Ag2Te in I4_132, cubic | r²SCAN+rVV10 | density: 8.16 g/cm³ | energy relative to competing phases: 27 meV/atom | cohesive energy per atom: 2.98 eV/atom [experiment: Ag2Te (P21/c): cohesive energy 2.82 eV per atom (heats of formation); Ag2Te (hessite, monoclinic, P21/c): density 8.4 g/cm³ (specific gravity of mineral)]
Al4PtRu2 in I4/mmm, tetragonal | DFT (r2SCAN) | density: 8.76 g/cm³ | energy relative to competing phases: 18 meV/atom | cohesive energy per atom: 5.55 eV/atom | density of states at the Fermi energy: 0.15 per eV per atom
Li4O5W in C2/c, monoclinic | DFT (r2SCAN) | density: 4.75 g/cm³ | energy relative to competing phases: -48 meV/atom | cohesive energy per atom: 5.23 eV/atom
O4UZn in Imma, orthorhombic | DFT (r2SCAN) | density: 8.21 g/cm³ | energy relative to competing phases: -9 meV/atom | cohesive energy per atom: 5.76 eV/atom
HfSe4Ta in P2/m, monoclinic | r²SCAN+rVV10 | density: 7.92 g/cm³ | energy relative to competing phases: 23 meV/atom | cohesive energy per atom: 5.52 eV/atom | density of states at the Fermi energy: 0.24 per eV per atom
Cs4Ta7Se14 in Pm | DFT (r2SCAN) | density: 7.07 g/cm³ | energy relative to competing phases: 13 meV/atom | cohesive energy per atom: 4.90 eV/atom | density of states at the Fermi energy: 0.38 per eV per atom
CuZnNiTeO6 in Ibca | DFT (r2SCAN) | density: 6.26 g/cm³ | energy relative to competing phases: 22 meV/atom | cohesive energy per atom: 4.09 eV/atom
Ba2HgSe2 in Cmcm | DFT (r2SCAN) | density: 5.82 g/cm³ | energy relative to competing phases: 102 meV/atom | cohesive energy per atom: 3.73 eV/atom
Ni12Pt12Si22BAs in P1 | DFT (r2SCAN) | density: 9.63 g/cm³ | energy relative to competing phases: 44 meV/atom | cohesive energy per atom: 5.45 eV/atom | density of states at the Fermi energy: 0.33 per eV per atom
CrP2 in Cmc2_1, orthorhombic | DFT (r2SCAN) | density: 4.93 g/cm³ | energy relative to competing phases: 98 meV/atom | cohesive energy per atom: 3.75 eV/atom | density of states at the Fermi energy: 0.08 per eV per atom
NiU2O6 in P321 | r²SCAN+U | density: 8.80 g/cm³ | energy relative to competing phases: -16 meV/atom
FeWN2 in P63mc | DFT (r2SCAN) | density: 11.34 g/cm³ | energy relative to competing phases: 32 meV/atom | cohesive energy per atom: 5.95 eV/atom | density of states at the Fermi energy: 0.09 per eV per atom
FeGe3Mn4 in P-31m, trigonal | DFT (r2SCAN) | density: 7.39 g/cm³ | energy relative to competing phases: -6 meV/atom | cohesive energy per atom: 3.83 eV/atom | density of states at the Fermi energy: 0.38 per eV per atom
Co2Er3Ge3 in Cmcm, orthorhombic | DFT (r2SCAN) | density: 9.44 g/cm³ | energy relative to competing phases: -6 meV/atom | density of states at the Fermi energy: 0.32 per eV per atom
Tc5Si3 in I4/mcm | DFT (r2SCAN) | density: 8.97 g/cm³ | energy relative to competing phases: 24 meV/atom | cohesive energy per atom: 6.09 eV/atom | density of states at the Fermi energy: 0.82 per eV per atom [experiment: Tc5Si3 (phase not stated): density 8.968 g/cm³ (X-ray)]
BaSr3Al8 in Pmm2 | DFT (r2SCAN) | density: 3.32 g/cm³ | energy relative to competing phases: 9 meV/atom | cohesive energy per atom: 3.30 eV/atom | density of states at the Fermi energy: 0.14 per eV per atom
O6Si2W in Pbcn, orthorhombic | r²SCAN+U | density: 5.19 g/cm³ | energy relative to competing phases: 76 meV/atom
C2NTc6 in P-62m, hexagonal | DFT (r2SCAN) | density: 10.28 g/cm³ | energy relative to competing phases: -9 meV/atom | cohesive energy per atom: 6.53 eV/atom | density of states at the Fermi energy: 0.29 per eV per atom
BaIr2O6 in P-31m | DFT (r2SCAN) | density: 7.55 g/cm³ | energy relative to competing phases: 21 meV/atom | cohesive energy per atom: 5.11 eV/atom | density of states at the Fermi energy: 0.10 per eV per atom
AsGe8Sb2Te5Zr8 in Pmm2, orthorhombic | DFT (r2SCAN) | density: 7.07 g/cm³ | energy relative to competing phases: 19 meV/atom | cohesive energy per atom: 4.81 eV/atom | density of states at the Fermi energy: 0.22 per eV per atom
Li2B6C15N3 in P-62m | DFT (r2SCAN) | density: 2.00 g/cm³ | energy relative to competing phases: 79 meV/atom | cohesive energy per atom: 6.84 eV/atom | density of states at the Fermi energy: 0.13 per eV per atom
Ba12Zr9W2O36 in Cmmm | DFT (r2SCAN) | density: 6.42 g/cm³ | energy relative to competing phases: 29 meV/atom | cohesive energy per atom: 6.69 eV/atom
Hf3NZn3 in Fd-3m, cubic | DFT (r2SCAN) | density: 11.63 g/cm³ | energy relative to competing phases: -33 meV/atom | cohesive energy per atom: 4.84 eV/atom | density of states at the Fermi energy: 0.46 per eV per atom
Pt12Th in I4/mmm, tetragonal | DFT (r2SCAN) | density: 19.42 g/cm³ | energy relative to competing phases: 61 meV/atom | cohesive energy per atom: 6.04 eV/atom | density of states at the Fermi energy: 0.97 per eV per atom